Simulation summary

Br-covered Ag(111) at a coverage of 13.9 Br atoms/nm², starting from the clean surface, reaction 1/2 Br2(g) → Br(surface), 0.86 nm² cell by rev-vdW-DF2//r²SCAN+rVV10 (remark: r2SCAN+rVV10 missed its lab check; a rebuilt layer, which a real surface needn't reach) => mean energy of reaction for building up this coverage from zero -1.09 eV, mean energy change of the reaction on going from 10.4 nm⁻² to this coverage -0.84 eV
amorphous ternary oxide containing indium and gallium in a mole ratio of 1 to 2, O atom (bonded to 1 In and 2 Ga; 3.17 Å from the defect) at interstitial H (charge -1; as H on metal; nearest metals Ga at 1.6 Å, In at 1.9 Å, Ga at 2.9 Å, Ga at 3.3 Å and In at 3.6 Å) by DFT (r2SCAN) (remark: such values missed their lab check; a learned potential made the glass; usually not the lowest form at this charge; the sign means little, as η is near 1) => electric quadrupole coupling constant C_Q of the O-17 nucleus -3.78 MHz, quadrupole asymmetry parameter η 0.96